crystal & method & remark & largest local moment [μ_B] & μ_0M_s [T] & lowest energy among non-FM spin configurations, referenced to FM [meV per magnetic atom] & experimental value \\
\hline
orthorhombic ErCrO$_{3}$ & r²SCAN & 4f moments left out & 2.33 & 0.00 & -30 & ordered moment = 5.2 μB (for Er, 4.2 K) \\